[r²SCAN+rVV10] MgLi4Si2 (space group #166): density = 1.76 g/cm³, energy above competing phases = 93 meV/atom, cohesive energy = 2.74 eV/atom, states at Fermi level = 0.21 per eV per atom
[r2SCAN meta-GGA] monoclinic zirconium(IV) oxide: density = 5.78 g/cm³, cohesive energy = 7.53 eV/atom [experimental value: density 5.826 g/cm³ (baddeleyite), cohesive energy 7.59 eV per atom (atomization enthalpy at 298 K, from measured heats, thermochemical cycle)]
[r2SCAN meta-GGA] TiHf6ScN10 (space group #8): density = 10.43 g/cm³, energy above competing phases = 15 meV/atom, cohesive energy = 7.17 eV/atom, states at Fermi level = 0.07 per eV per atom
[r2SCAN meta-GGA] Mg2Ag2SrLi4Na3Te8 (space group #5): density = 4.35 g/cm³, energy above competing phases = 28 meV/atom, cohesive energy = 2.97 eV/atom, states at Fermi level = 0.39 per eV per atom
[r²SCAN+rVV10] Ga2InZnAs3Te (space group #7): density = 5.54 g/cm³, energy above competing phases = 24 meV/atom, cohesive energy = 3.18 eV/atom
[r2SCAN meta-GGA] IrScBa2O3 (space group #63): density = 7.05 g/cm³, energy above competing phases = 128 meV/atom, cohesive energy = 5.95 eV/atom, states at Fermi level = 0.14 per eV per atom
[r2SCAN meta-GGA] Lu7AgGe4O20 (space group P-1): density = 7.54 g/cm³, energy above competing phases = 59 meV/atom, cohesive energy = 6.10 eV/atom
[r2SCAN meta-GGA] TaAl2Si (space group I4/mmm): density = 7.25 g/cm³, cohesive energy = 5.18 eV/atom, states at Fermi level = 0.342 per eV per atom
[r2SCAN meta-GGA] SnPt2Sb (space group #59): density = 12.73 g/cm³, energy above competing phases = 1 meV/atom, cohesive energy = 4.81 eV/atom, states at Fermi level = 0.43 per eV per atom
[r2SCAN meta-GGA] RuScLaBaSiO3 (space group #129): density = 6.20 g/cm³, cohesive energy = 6.34 eV/atom, states at Fermi level = 0.221 per eV per atom
[r²SCAN+rVV10] BiSn2Ba (space group #166): density = 7.46 g/cm³, energy above competing phases = 17 meV/atom, cohesive energy = 3.46 eV/atom, states at Fermi level = 0.42 per eV per atom
[r2SCAN meta-GGA] CoWP (space group #189): density = 12.63 g/cm³, energy above competing phases = 9 meV/atom, cohesive energy = 5.72 eV/atom, states at Fermi level = 0.59 per eV per atom
[r2SCAN meta-GGA] MgTiN2 (space group Fd-3m): density = 4.26 g/cm³, energy above competing phases = -118 meV/atom, cohesive energy = 5.56 eV/atom
[r2SCAN meta-GGA] Y2ScTiGe2 (space group Cm): density = 5.18 g/cm³, energy above competing phases = 0 meV/atom, cohesive energy = 4.95 eV/atom, states at Fermi level = 0.45 per eV per atom
[r2SCAN meta-GGA] RhCo2 (space group #139): density = 10.00 g/cm³, energy above competing phases = 9 meV/atom, cohesive energy = 4.98 eV/atom, states at Fermi level = 0.82 per eV per atom
[r2SCAN meta-GGA] Fr2Si4O9 (space group #176): density = 5.70 g/cm³, energy above competing phases = 43 meV/atom
[r2SCAN meta-GGA] La23TcO25(O2)11F (space group Pm): density = 6.07 g/cm³, energy above competing phases = 75 meV/atom, cohesive energy = 6.28 eV/atom
[r2SCAN meta-GGA] BaCoSi (space group P4/nmm): density = 4.80 g/cm³, energy above competing phases = -21 meV/atom, cohesive energy = 4.22 eV/atom, states at Fermi level = 0.47 per eV per atom
[r2SCAN meta-GGA] RuMgSm4 (space group #216): density = 7.15 g/cm³, states at Fermi level = 0.93 per eV per atom
[DFT (PBEsol)] Pd27Rh3Y10 (space group #87): density = 10.18 g/cm³, energy above competing phases = 26 meV/atom, states at Fermi level = 0.61 per eV per atom
[r2SCAN meta-GGA] aluminum monophosphide (space group #223): density = 1.90 g/cm³, energy above competing phases = 205 meV/atom, cohesive energy = 4.04 eV/atom [experimental value: AlP (F-43m): cohesive energy 197.6 kcal/mol (atomization energy per formula unit); AlP (cubic, F-43m): density 2.4 g/cm³ (300 K)]
[r2SCAN meta-GGA] Ta3Cr3N (space group Fd-3m): density = 12.76 g/cm³, energy above competing phases = 40 meV/atom, cohesive energy = 5.99 eV/atom, states at Fermi level = 0.60 per eV per atom
[r²SCAN+rVV10] Pd33Se4 (space group #123): density = 11.20 g/cm³, energy above competing phases = 38 meV/atom, cohesive energy = 4.32 eV/atom, states at Fermi level = 1.00 per eV per atom
[r²SCAN+D4] LaTe3 (space group Cmcm): density = 6.64 g/cm³, energy above competing phases = -11 meV/atom, states at Fermi level = 0.19 per eV per atom [experimental value: density 6.88 g/cm³ (orthorhombic (pseudotetragonal))]